First-principles data

Compound; Symmetry; Theory; Remark; Result
TaMoN; P4/nmm, no. 129; HISS+SOC; -; electronic density of states near the Fermi level (within about 0.2 eV) 0.202 states/eV per atom
Hf3NbAl2; P-3m1, no. 164; PBEsol+SOC; -; electronic density of states near the Fermi level (within about 0.2 eV) 0.877 states/eV per atom
YZrZnCd; I4/mmm, no. 139; hybrid DFT (HSE06); -; electronic density of states near the Fermi level (within about 0.2 eV) 0.627 states/eV per atom
RuCoAl; Cmcm; DFT (LDA); -; "electronic density of states near the Fermi level (within about 0.2 eV) 1.147 states/eV per atom; near-EF spin polarization -5.56 %; largest atomic spin magnetic moment 1.242 Bohr magnetons"
TiNbWN3; P-6; MS-B86bl; -; electronic density of states near the Fermi level (within about 0.2 eV) 0.062 states/eV per atom
MgRh3B; Pm-3m; vdW-DF3-opt1; -; "electronic density of states near the Fermi level (within about 0.2 eV) 0.784 states/eV per atom; Voigt–Reuss–Hill shear modulus 102.5 GPa; aggregate Young's modulus Y (VRH) 261.5 GPa; elastic stiffness constant C11 407.9 GPa; elastic stiffness constant C12 87.51 GPa; elastic stiffness constant C44 75.40 GPa"
Ag3Al; R-3m, no. 166; DFT (LDA); doubtful; "electronic density of states near the Fermi level (within about 0.2 eV) 0.258 states/eV per atom; average band velocity magnitude at EF 10.16 10⁵ m/s"
ordered Ta0.5Nb0.5W2; Cmm2, no. 35; SCAN; -; electronic density of states near the Fermi level (within about 0.2 eV) 0.487 states/eV per atom